Task: estimate the r2SCAN+rVV10 result for Ba2InTiS5 (Cmc21) (at 600 K).
Answer: frequency below which heat is carried (50%) 38 cm-1 and frequency below which heat is carried (90%) 130 cm-1

Task: estimate the DFT-r2SCAN result for rock-salt NaCl (Fm-3m) (at 300 K).
Answer: frequency below which heat is carried (50%) 91 cm-1 and frequency below which heat is carried (90%) 144 cm-1

Task: estimate the DFT-r2SCAN result for HoP5 (P21/m) (at 600 K).
Answer: frequency below which heat is carried (50%) 51 cm-1 and frequency below which heat is carried (90%) 138 cm-1

Q: What does r2SCAN+rVV10 give for SrSnTe2 (R-3m) (at 300 K)?
A: The frequency below which heat is carried (50%) is 44 cm-1 and the frequency below which heat is carried (90%) is 87 cm-1.

Q: What does r2SCAN+U give for MgMnGe2O6 (C2/c) (at 300 K)?
A: The frequency below which heat is carried (50%) is 67 cm-1 and the frequency below which heat is carried (90%) is 191 cm-1.

Task: estimate the DFT-r2SCAN result for BaZnO2 (Cmcm) (at 300 K).
Answer: frequency below which heat is carried (50%) 51 cm-1 and frequency below which heat is carried (90%) 172 cm-1

Q: What does DFT-r2SCAN give for YAlTiO5 (Pbam) (at 600 K)?
A: The frequency below which heat is carried (50%) is 91 cm-1 and the frequency below which heat is carried (90%) is 378 cm-1.

Q: What does DFT-r2SCAN give for YZnPO (R-3m) (at 300 K)?
A: The frequency below which heat is carried (50%) is 59 cm-1 and the frequency below which heat is carried (90%) is 132 cm-1.

Q: What does r2SCAN+rVV10 give for NaTbSe2 (R-3m) (at 600 K)?
A: The frequency below which heat is carried (50%) is 65 cm-1 and the frequency below which heat is carried (90%) is 132 cm-1.

Q: What does DFT-r2SCAN give for Ti3AlC2 MAX phase (at 600 K)?
A: The frequency below which heat is carried (50%) is 193 cm-1 and the frequency below which heat is carried (90%) is 275 cm-1.

Task: estimate the DFT-r2SCAN result for Sc2Zr3Fe2 (C2/m) (at 300 K).
Answer: frequency below which heat is carried (50%) 70 cm-1 and frequency below which heat is carried (90%) 157 cm-1

Task: estimate the DFT-r2SCAN result for HgAs2O6 (P-31m) (at 300 K).
Answer: frequency below which heat is carried (50%) 122 cm-1 and frequency below which heat is carried (90%) 378 cm-1